First-principles data

hydroxylated (101) face of α-cristobalite SiO2 with 4.9 OH nm⁻² present as single silanols, band of the O-H stretch of OH bonded to Si (one mode per cell) at the reacting site before the step In-O-H* + HfCl4 → In-O-HfCl3* + HCl (earlier: InMe3 binds at O-H and loses Me as CH4, then H2O replaces the grafted group's Me with OH, releasing CH4 (twice)), cell covering 1.6 square nanometres by PBEsol (remark: such values missed their lab check in r2SCAN+rVV10) → harmonic wavenumber 3605 cm-1